Calculated properties

r²SCAN with HSE06 band edges run on cubic Sc2O3 (Ia-3), molybdenum interstitial (Mo_{i}), Δμ at the growth limit of lowest defect ΔH_f (remark: further charges may be stable) finished: formation energy with Fermi level at valence band top (charge +2) = -1.91 eV, formation energy with Fermi level at valence band top (charge +1) = 0.99 eV
r²SCAN + SOC run on Rh6MnNb (P4/mmm) finished: orbital moments (spins along c, Mn) = 0.024 μB, orbital moments (spins along a, Mn) = 0.019 μB
r2SCAN meta-GGA run on RuCrV (P3m1) finished: spin wave stiffness = 2480 meV Å², exchange stiffness = 25 pJ/m
r2SCAN meta-GGA run on RhNiSr2 (Amm2) finished: Neel temperature = 106 K
r²SCAN + SOC run on FeRhIrPt (Pmmm) finished: orbital moments (spins along a, Fe) = 0.051 μB, orbital moments (spins along c, Fe) = 0.088 μB
HSE06 + SOC run on half-Heusler BiCoZr, holes finished: Seebeck coefficient at 300 K (doping 1e+18 per cm³) = 526 μV/K, Seebeck coefficient at 300 K (doping 1e+19 per cm³) = 330 μV/K, Seebeck coefficient at 300 K (doping 1e+20 per cm³) = 154 μV/K, Seebeck coefficient at 300 K (doping 1e+21 per cm³) = 74 μV/K
r²SCAN+U run on IrCrO4 (I4_1md) finished: field gradient Vzz (Ir) = -22.6 ×10²¹ V/m², field gradient's asymmetry (Ir) = 0.31
r²SCAN+rVV10 run on Nb3SeI3Br4 (P3m1) finished: rms displacement at 298 K (Br, c) = 0.116 Å, rms displacement at 298 K (Br, perpendicular to c) = 0.108 Å
r2SCAN meta-GGA run on La2Mg4CoPt (Amm2) finished: spin wave stiffness = 674 meV Å², exchange stiffness = 1.9 pJ/m
r2SCAN meta-GGA run on IrCaNa2O4 (P2/m) finished: computed band gap with spin-orbit coupling = 0.14 eV
r²SCAN + SOC run on Cr2CAs (R-3m) finished: orbital moments (spins along c, Cr) = -0.014 μB, orbital moments (spins along c, As) = 0.004 μB, orbital moments (spins along a, Cr) = -0.008 μB, orbital moments (spins along a, As) = 0.001 μB
r²SCAN+U run on MnGeO3 (Pmma) finished: hole mass (along a) = 2.4 m_e, hole mass (along b) = 15 m_e, hole mass (along c) = 19 m_e